EtSH adsorbed on GaN(0001), with three F for every four top Ga atoms, non-dissociative adsorption, θ = 0.95 nm⁻² by r²SCAN+rVV10 (remark: the slab has an unscreened polarization field; a bond of the surface opens) → surface distortion energy 1.01 eV, deformation energy of the adsorbate 0.06 eV, interaction energy of adsorbate and substrate frozen in their adsorbed geometries -2.98 eV, nonlocal correlation contribution to the adsorption energy (dispersion) -0.29 eV